r2SCAN+U predicts that monoclinic MnV2O5 [C2/c] has a V/N of 12.4 Å^3/atom.
hybrid DFT (HSE06) predicts that Rb2MgCrF6 [P4/mmm] has a maximum atomic magnetic moment μ_max of 3.20 μ_B, a saturation magnetic polarisation Js of 0.00 T and a min(E_non-FM) − EFM of -6 meV per magnetic atom.
r2SCAN+rVV10 gives Fe5AsS4 [P4/n] a mass density of 4.30 g/cm^3, an energy above the lowest-energy combination of other phases of 62 meV atom⁻¹ and an atomization energy per atom of 4.39 eV atom⁻¹.
hybrid DFT (HSE06) gives fluorite OsO2 a computed smallest direct gap of 3.26 eV.
r2SCAN+rVV10 predicts that Mn7Cl8 [R3m] has a mass density of 3.29 g/cm^3, an energy above the lowest-energy combination of other phases of 292 meV atom⁻¹ and an atomization energy per atom of 3.36 eV atom⁻¹.
In experiments on LiMgBi (F-43m), the band gap is 0.4 eV (antifluorite type). HSE06 with spin-orbit coupling gives half-Heusler LiMgBi a computed energy band gap of 0.53 eV.
DFT-PBE predicts that tetragonal Cs4Ag3F8 [I4/mmm] has a heat of formation of -1.95 eV atom⁻¹.
PBEsol against the same mixture predicts that tetragonal LaIrSi3 [I4mm] (compare: mixture) has a PBEsol energy relative to the mixture of competing phases of -90 meV atom⁻¹.